Calculated properties

OH-terminated amorphous HfO₂ (6.7 OH nm⁻²), reaction O-H* + Mo(NtBu)2(NMe2)2 → O-Mo(NtBu)(NHtBu)(NMe2)2* (Mo(NtBu)2(NMe2)2 = bis(tert-butylimido)bis(dimethylamido)molybdenum), simulation cell cross-section 2.39 nm²
functional: r2SCAN+rVV10
remark: not checked against measurements; one patch of a glass that a learned potential made
reaction energy (from the separated reactants to the adsorbed products): -2.09 eV

TiN(111), with a full layer of NH in the places of the next N, reaction N-H* + RuCp2 → N-Ru(C5H5)* + CpH (RuCp2 = bis(cyclopentadienyl)ruthenium), 0.93 nm² cell
functional: RPBE//r2SCAN+rVV10
remark: not checked against measurements; the gaseous product is hardly bound there
reaction energy (from the separated reactants to the adsorbed products): 3.24 eV